First-principles data

HgBeS2 (I-42d), wavelength: 2090; at 2090 nm, r²SCAN carried to HSE06's gap by Miller's rule; maximum phase-matched effective nonlinear coefficient at 2090 nm: 19.53 pm/V; phase-matched second-harmonic figure of merit d_eff²/n³ at a fundamental wavelength of 2090 nm: 24.96 pm²/V²; powder SHG coefficient at 2090 nm: 16.67 pm/V; maximum second-order NLO coefficient d with the second harmonic co-polarized with the 2090 nm pump: 22.77 pm/V